Calculated properties

* Si(111) covered with hydrogen except at the reacting site, band of the bend of SiH bonded to two Cl and Si (2 modes per cell) at the reacting site after the step SiH2Cl2(g) → SiHCl2* + H* (at two neighbouring top atoms (bare Si and bare Si)), cell covering 1.2 square nanometres: DFT-PBEsol (remark: not checked against measurements; the product may have lower forms) I$_{IR}$ per cell (E ⊥ surface) 52 km/mol
* α-cristobalite SiO$_{2}$(101) slab bearing 4.9 single silanols (≡Si-OH) per square nanometer of surface, band of the skeletal bend at N bonded to two C and Hf (mixed with the Hf-N stretch of N bonded to two C and Hf; rock of CH3 bonded to N; one mode per cell) at the reacting site before the step O-Hf(C5H5)(NMe2)2* → O-HfH(C5H5)(NMe2)* + MeN=CH2 (earlier: HfCp(NMe2)3 binds at O-H and loses NMe2 as HNMe2), cell covering 1.6 square nanometres: DFT-PBEsol (remark: not checked against measurements) I$_{IR}$ per cell (E ⊥ surface) 0.4 km/mol